First-principles data

Formula, Space group, Case, Method, Result
MgZnSe4C4N4, R3, -, r2SCAN, ε_∞ 3.24; min. optical phonon freq. (Γ point) 32 cm⁻¹; highest zone-centre vibrational frequency including the LO shift 2202 cm⁻¹
CrB-type PtTh, -, -, r2SCAN, electron velocity at the Fermi level 6.23 10⁵ m/s
AlTaO4, P2/c, temperature: 300, r2SCAN, four-phonon scattering fraction for heat-carrying modes at 300 K from the Boltzmann transport equation with r2SCAN 3 %; cutoff MFP giving half of the total lattice thermal conductivity at 300 K by the BTE with the r2SCAN meta-GGA 48.8 nm
SnMg2Ba2N4, Ibam, "temperature: 300, bands: hse06, carriers: electrons, doping: 19", phonons at Γ and the response to a field (r2SCAN), ε_s (AMSET input) 45.7; effective polar optical phonon energy 29 meV